Computed values

r2SCAN gives PdRh₅Te₈ [F4̄3m] a shortest Rh–Te bond length of 2.54 angstrom and a shortest Pd–Te bond length of 2.60 angstrom.
r2SCAN predicts that Ag6Mo2O7ClF3 [P3m1] has a distance to the convex hull of 0.0 meV/atom, a cohesive energy Ec of 4.15 eV per atom and a density of 6.11 g cm⁻³.
r²SCAN+rVV10 predicts that Ba₈As₅Br [I4̄] has a mean Bader atomic volume of barium of 29.3 Å³, a mean Bader atomic volume of arsenic of 43.7 Å³ and a mean Bader atomic volume of bromine of 39.0 Å³.
r²SCAN+rVV10 predicts that Ag₂CdGeTe₃Se [Cm] has an incompressibility of 45 GPa.
r2SCAN predicts that ScMg₃Zr₂ [C2/m] has a reflectivity at 450 nm of 58 %, a reflectivity at 550 nm of 61 %, a reflectivity at 633 nm of 62 % and a reflectivity at 650 nm of 62 %.
r²SCAN+rVV10 predicts that C₂₀H₁₂Br₂N₂ [P1̄] has a hole effective mass at 20° from the a axis of 2.4 m0, a hole effective mass at 9° from [111] of 2.8 m0 and a hole effective mass at 6° from [111̄] of 14 m0.
r2SCAN gives SrMn3P2 [C2/m] an incompressibility of 46 GPa.
r2SCAN gives Y3Pd2Ge4 [C2/m] a Vzz at the Pd nucleus of 9.57 ×10²¹ V/m², a quadrupole asymmetry parameter for palladium of 0.20, an absolute value of eQV_zz/h at the palladium nucleus of 153 MHz and a highest-frequency Pd NQR line of 45.5 MHz.
r2SCAN predicts that Ca₃Au₂Ga [P4/mmm] has a plasma frequency of 5.61 eV, a root mean square (RMS) electron velocity on the Fermi surface of 6.88 ×10⁵ m/s, a bulk resistivity × electron mean free path of 12.4 ×10⁻¹⁶ Ω m², a ħω_p,min of 4.73 eV, a largest principal plasma frequency of 6.00 eV and a ρλ along the most favorable axis of 11.0 ×10⁻¹⁶ Ω m².
HSE06 gives KCuIF [P3m1] a calculated lowest direct bandgap of 3.13 eV, a calculated band gap with SOC of 2.97 eV and a calculated smallest direct gap including spin–orbit coupling (SOC) of 2.97 eV.
r²SCAN+U+rVV10 shifted to the HSE06 gap gives RbPuTiCl₆ [C2/c] a calculated optical absorption onset relative to Eg of 0.00 eV, a photon energy hν at the 10 per micron onset of direct absorption of 1.70 eV, a direct-transition absorption coefficient α(589 nm) of 1.3 per μm and an ideal solar cell efficiency η (thickness L = 0.5 μm, direct absorption) of 15.3 %.
r²SCAN+rVV10 gives SeO2 [P42/mbc] a DOS effective mass md* of the conduction band of 1.5 m0, an effective DOS Nc (T = 300 K) of 4.5e+19 cm⁻³, an energy separation to the next conduction band of 0.00 eV, a hole effective mass of 1.7 m0, a valence band DOS mass of 2.7 m0 and a 300 K effective density of valence-band states NV of 1.1e+20 cm⁻³.
r2SCAN gives Zr₄Ni₃As₈ [P4̄m2] an As 4p electron count per atom (filled states) of 3.6 and a DOS-weighted average of E − EF over occupied As 4p states of -4.16 eV.
r2SCAN gives Ga(SO₄)F [P1̄] a Vzz at the S nucleus of 0.90 ×10²¹ V/m², a quadrupole asymmetry parameter for sulfur of 0.86, an absolute value of eQV_zz/h at the sulfur nucleus of 1.51 MHz, a highest-frequency S NQR line of 0.844 MHz, a Vzz at the F nucleus of 14.2 ×10²¹ V/m² and a quadrupole asymmetry parameter for fluorine of 0.31.
r²SCAN+rVV10 gives Rb5PtAs2 [P63/mmc] an incompressibility of 18 GPa.
r2SCAN predicts that Li5Hf2F13 [C2/m] has a cohesion energy calculated with SO coupling of 5.16 eV per atom.